DFT results

Compound	System	Theory	Remark	Result
H interstitial in an amorphous In-Mg mixed oxide (In:Mg = 5:1 by moles of metal)	145-atom sample no. 3	HSE06 (relaxed in HSE06) + transition-state theory with r²SCAN prefactors	a learned potential made the glass; the activation energy is too high, to judge by measurements on In-Ga-Zn oxides	effective activation energy of defect diffusion, charge state +1, 100 to 400 °C 1.27 eV; log₁₀(D₀ / cm² s⁻¹) for charge state +1, 100–400 °C -1.2
H interstitial in an amorphous In-W mixed oxide (In:W = 14:1 by moles of metal)	156-atom sample no. 2	HSE06 (relaxed in HSE06) + transition-state theory with r²SCAN prefactors	a learned potential made the glass; the activation energy is too high, to judge by measurements on In-Ga-Zn oxides	effective activation energy of defect diffusion, charge state +1, 100 to 400 °C 0.97 eV; log₁₀(D₀ / cm² s⁻¹) for charge state +1, 100–400 °C -1.2
H interstitial in an amorphous In-Sn mixed oxide (In:Sn = 9:1 by moles of metal)	153-atom sample no. 6	HSE06 + transition-state theory with r²SCAN prefactors	a learned potential made the glass; the activation energy is too high, to judge by measurements on In-Ga-Zn oxides	effective activation energy of defect diffusion, charge state +1, 100 to 400 °C 1.42 eV; log₁₀(D₀ / cm² s⁻¹) for charge state +1, 100–400 °C -1.0
vacant O site in amorphous In–Ga–Zn oxide (In:Ga:Zn = 1:1:2)	162-atom sample no. 4	HSE06 + transition-state theory with r²SCAN prefactors	a learned potential made the glass; not checked against measurements; corrected for the glass's own relaxation	effective activation energy of defect diffusion, charge state +2, 100 to 400 °C 1.16 eV; log₁₀(D₀ / cm² s⁻¹) for charge state +2, 100–400 °C -2.1